Within r²SCAN on HSE06 geometries, an Al dopant on a B site next to a Be dopant on a B site in hexagonal boron nitride (at the measured lattice, charge +1, spin 1, about C1 symmetry, nucleus: Be with 3 N at 1.55 to 1.58 Å, part of the defect, 1.58 Å from the atom with the most spin) is found to have a ⁹Be isotropic hyperfine interaction constant a of 4.58 MHz, a ⁹Be anisotropic hyperfine parameter b (A∥ = a + 2b) of -0.69 MHz, a quadrupole interaction constant eQV_zz/h for ⁹Be of 2.10 MHz and a net unpaired spin inside the atomic Voronoi polyhedron of -0.002 electrons.

Within DD-r²SCAN, W on Ti's site in tetragonal SrTiO3 (space group I4/mcm) (net spin 0 μB at charge +2 and 1 μB at charge +1) (remark: depends on the cell's size; may include a distortion of the host itself; such values missed their lab check) is found to have a ΔE_rel at q = +2, initial geometry q = +1 of 0.87 eV, an electron–phonon coupling strength (Huang–Rhys factor) in charge state +2, from the geometry of charge state +1 of 22, an effective phonon energy at charge +2, +2/+1 configuration coordinate of 30 meV, an effective phonon energy at charge +1, +2/+1 configuration coordinate of 27 meV and a photoluminescence linewidth at 0 K for recombination of a valence-band hole with the defect in charge state +1 of 0.52 eV.